Rb2TaOCl5 (I4mm)
functional: r²SCAN+rVV10
E_coh with spin-orbit coupling: 4.28 eV/atom

Tb6RhBr10 (P-1)
functional: r²SCAN+rVV10
bulk modulus B_0: 22 GPa

Cs2HgPdCl6 (I4/mmm)
functional: r²SCAN+rVV10
energy above the hull (EAH): 0.0 meV/atom
crystal binding energy relative to isolated atoms: 2.94 eV/atom
D_calc: 4.51 g/cc
formation energy with SOC: -1.482 eV/atom

TiNb2B2 (P4/mbm)
functional: r2SCAN
plasma energy ħω_p: 4.38 eV
RMS Fermi velocity: 3.77 ×10⁵ m/s
interconnect figure of merit ρλ: 10.5 ×10⁻¹⁶ Ω m²
min. plasma freq.: 4.22 eV
ħω_p (max): 4.67 eV
ρ_0λ along the best axis: 9.09 ×10⁻¹⁶ Ω m²